At the RPBE at r²SCAN's lattice level, substitutional Al on the Si site (Al_Si) in 4H-silicon carbide (4H polytype, charge -1, C3v symmetry, atom: the defect's Al, with 4 C as neighbours) shows a largest wavenumber from the one-atom partial Hessian (rest of the lattice frozen) of 446 cm-1.